Task: estimate the r2SCAN with spin-orbit coupling result for In2Po2Te (Imm2, no. 44).
Answer: band gap calculated with r2SCAN including spin-orbit coupling 0.06 eV

Q: What does r2SCAN with spin-orbit coupling give for GeAs2Te4 (R-3m, no. 166)?
A: The band gap calculated with r2SCAN including spin-orbit coupling is 0.10 eV.